Simulation summary

compound  method  remark  result
AlGaN₂(0001)–VPd₃ interface  r2SCAN with HSE06 band edges  this method failed its lab check  Schottky barrier to the conduction band 1.85 eV; Schottky barrier to the valence band 2.34 eV
Si(001)–Zr₃Si₂ interface, with segregated Sr  r2SCAN with HSE06 band edges  this method failed its lab check  Schottky barrier to the conduction band 0.14 eV; Schottky barrier to the valence band 0.98 eV
6H-SiC(000-1)–TiAl interface  r2SCAN with HSE06 band edges  this method failed its lab check  Schottky barrier to the conduction band 0.47 eV; Schottky barrier to the valence band 2.44 eV
Ag(111) on SrMoO4(001) (scheelite structure)  r2SCAN+rVV10 with HSE06 band edges  -  Schottky barrier to the conduction band 0.95 eV